Q: What does r2SCAN give for Rh2HfSi (Cmcm)?
A: The resistivity times mean free path along worst axis is 21.2 ×10⁻¹⁶ Ω m².